First-principles data

Formula  Space group  Method  Result
ScAsTe  Pnma, #62  HSE06  calculated minimum vertical gap between the valence and conduction bands 0.60 eV
GaV<sub>3</sub>O<sub>9</sub>  C2/c, #15  r²SCAN  enthalpy of formation -2.40 eV/atom